Computed values

w-aluminium nitride, H in an interstitial position paired with a missing Al atom, charge +1, spin 3/2, about Cs symmetry, nucleus: N with 4 Al at 1.89 Å, 2.88 Å from the atom with the most spin, mean of 2 alike; r2SCAN on HSE06 geometries (remark: a state with opposed spins is lower; the ground state is unsure); ¹⁴N nuclear quadrupole coupling constant: 0.23 MHz; integrated spin magnetization in the atom's Voronoi volume: 0.051 electrons
β-trisilicon tetranitride, missing N atom paired with a Si antisite on the N site, charge -3, spin 1/2, on the N site with 3 Si at a mean 1.74 Å and the N site with 3 Si at a mean 1.74 Å, about C1 symmetry, nucleus: N with 3 Si at 1.71 to 1.86 Å, 1.86 Å from the atom with the most spin; r2SCAN on HSE06 geometries; ¹⁴N nuclear quadrupole coupling constant: -2.13 MHz; integrated spin magnetization in the atom's Voronoi volume: 0.073 electrons
bixbyite In2O3 in Ia-3, Ge on In's site next to N on O's site, charge +3, spin 1/2, on the In site with 6 O at a mean 2.19 Å, about C1 symmetry, nucleus: N with 1 O at 1.35 Å and 1 Ge at 1.87 Å, part of the defect and with the most spin; r2SCAN on HSE06 geometries (remark: the sign means little, as η is near 1); ¹⁴N nuclear quadrupole coupling constant: -4.04 MHz
wurtzite gallium mononitride in P6<sub>3</sub>mc, N self-interstitial, charge +2, spin 1/2, about C1 symmetry, nucleus: N with 4 Ga at 1.88 to 1.96 Å, 3.69 Å from the atom with the most spin; r2SCAN on HSE06 geometries; ¹⁴N nuclear quadrupole coupling constant: 0.58 MHz; integrated spin magnetization in the atom's Voronoi volume: 0.028 electrons
4H-carborundum, missing Si atom paired with N replacing C, 4H polytype, charge -2, spin 1/2, on the hexagonal site of C and the quasi-cubic site of Si, about C1 symmetry, nucleus: N with 3 Si at 1.76 to 1.77 Å, part of the defect, 3.49 Å from the atom with the most spin; r2SCAN on HSE06 geometries; ¹⁴N nuclear quadrupole coupling constant: -2.70 MHz; integrated spin magnetization in the atom's Voronoi volume: 0.006 electrons
Si2N2O in Cmc21, vacancy of O next to a vacancy of Si, charge 0, spin 1, about C1 symmetry, nucleus: N with 2 Si at 1.69 Å, with the most spin; r2SCAN on HSE06 geometries (remark: the ground state is unsure); ¹⁴N nuclear quadrupole coupling constant: 4.98 MHz; integrated spin magnetization in the atom's Voronoi volume: 0.753 electrons
quartz (silicon(IV) oxide) in P3<sub>2</sub>21, Cu in an interstitial position paired with N replacing O, charge -1, spin 1/2, about C1 symmetry, nucleus: N with 2 Si at 1.64 Å and 1 Cu at 1.90 Å, part of the defect, 1.9 Å from the atom with the most spin; r2SCAN on HSE06 geometries (remark: this charge is never the stable one); ¹⁴N nuclear quadrupole coupling constant: -1.41 MHz; integrated spin magnetization in the atom's Voronoi volume: 0.036 electrons
h-BN in P63/mmc, vacancy of N, at the measured lattice, charge 0, spin 1/2, about Cs symmetry, nucleus: N with 3 B at 1.44 to 1.45 Å, 3.94 Å from the atom with the most spin, mean of 2 alike; r2SCAN on HSE06 geometries; ¹⁴N nuclear quadrupole coupling constant: -0.02 MHz; integrated spin magnetization in the atom's Voronoi volume: 0.005 electrons
monoclinic gallium sesquioxide, N in an interstitial position, charge +1, spin 1, about Cs symmetry, nucleus: N with 1 O at 1.22 Å and 2 Ga at 2.04 to 2.05 Å, part of the defect and with the most spin; r2SCAN on HSE06 geometries; ¹⁴N nuclear quadrupole coupling constant: 1.89 MHz; integrated spin magnetization in the atom's Voronoi volume: 1.050 electrons
rutile SnO2 in P42/mnm, N on O's site next to a vacancy of O, charge +2, spin 1/2, about C2v symmetry, nucleus: N with 3 Sn at 2.07 to 2.25 Å, part of the defect and with the most spin; r2SCAN on HSE06 geometries; ¹⁴N nuclear quadrupole coupling constant: 3.27 MHz; integrated spin magnetization in the atom's Voronoi volume: 0.920 electrons
sapphire (aluminum(III) oxide), N in an interstitial position, charge +2, spin 1/2, about C1 symmetry, nucleus: N with 2 O at 1.33 to 1.37 Å and 1 Al at 1.92 Å, part of the defect and with the most spin; r2SCAN on HSE06 geometries (remark: a lower, rearranged state exists); ¹⁴N nuclear quadrupole coupling constant: 5.35 MHz; integrated spin magnetization in the atom's Voronoi volume: 0.663 electrons
zircon-type hafnium(IV) silicate, missing O atom paired with N replacing O, charge +2, spin 1/2, about Cs symmetry, nucleus: N with 1 Si at 1.77 Å and 2 Hf at 2.20 to 2.26 Å, part of the defect and with the most spin; r2SCAN on HSE06 geometries; ¹⁴N nuclear quadrupole coupling constant: 5.16 MHz; integrated spin magnetization in the atom's Voronoi volume: 0.852 electrons